Simulation summary

optB88-vdW//rev-vdW-DF2 run on reaction Ru(acac)2(CO)2* + O* → Ru(acac)2(CO)* + CO2* on Ru(10-15), acac: acetylacetonate (remark: this method puts whole depositions too far uphill) finished: energy change of the surface reaction, each species adsorbed on its own = -1.38 eV